| formula | case | theory | remark | result |
|---|---|---|---|---|
| N_O near the a-Al<sub>2</sub>O<sub>3</sub>/a-In<sub>3</sub>GaZn<sub>2</sub>O<sub>8</sub> interface | interface 1, depth 6.9 Å into a-In<sub>3</sub>GaZn<sub>2</sub>O<sub>8</sub>, CN(Ga) = 1, CN(In) = 1, CN(Zn) = 2 | HSE06 | one site in one model; its depth differs with its charge; this method missed its lab check | isotropic N-14 hyperfine coupling of the atom with the most spin (charge state +4) 45.9 MHz |
| N_O near the a-Al<sub>2</sub>O<sub>3</sub>/a-InGa<sub>3</sub>Zn<sub>2</sub>O<sub>8</sub> interface | layer: amorphous Al<sub>2</sub>O<sub>3</sub>, distance from interface 1: 1.2 Å, bonded atoms: 2 Al + 1 Ga | HSE06 | one site in one model; this method missed its lab check | isotropic N-14 hyperfine coupling of the atom with the most spin (charge state +3) 31.0 MHz |
| N_O-F complex near the a-SiO<sub>2</sub>/a-InGaZnO<sub>4</sub> interface | 3.0 Å into the a-InGaZnO<sub>4</sub> from interface 1 | HSE06 | one site in one model; its depth differs with its charge; this method missed its lab check | isotropic N-14 hyperfine coupling of the atom with the most spin (charge state -1) 23.4 MHz |
| N dangling-bond defect (two N–Ga back bonds, one N–Al) after F addition, in the interfacial region of Al<sub>2</sub>O<sub>3</sub> on Al<sub>0.25</sub>Ga<sub>0.75</sub>N(0001) | 1.3 Å from the Al<sub>2</sub>O<sub>3</sub>/N-face Al<sub>0.25</sub>Ga<sub>0.75</sub>N(000-1) interface (interface 2), on the Al<sub>0.25</sub>Ga<sub>0.75</sub>N side | HSE06 | one site in one model; the passivant doesn't stay bonded at the defect; the defect moves or rebonds away from this site; this method missed its lab check | isotropic N-14 hyperfine coupling of the atom with the most spin (charge state -1) 31.2 MHz |
| an N dangling bond (backed by three Ga) with S in place of the N near the interface of Si3N4 on the polar faces of GaN | 1.0 Å into the GaN from interface 2, the N face, (000-1), of GaN against Si3N4 | HSE06 | one site in one model; this method missed its lab check | isotropic N-14 hyperfine coupling of the atom with the most spin (charge state +1) 42.6 MHz |
| an O vacancy with 2 N in place of 2 O beside it near the interface of amorphous Al2O3 on amorphous InGaZnO4 | 0.6 Å into the amorphous Al2O3 from interface 1 | HSE06 | one site in one model; involves a charge at which two N have bonded as N2 or its anion; the defect moves or rebonds away from this site; this method missed its lab check | isotropic N-14 hyperfine coupling of the atom with the most spin (charge state +5) 16.2 MHz |